Calculations on trigonal ZrNbCSn (P-3m1, #164) with PET-MAD-S 1.6 (machine-learned potential) yield a cell volume per atom of 17 Å³ per atom.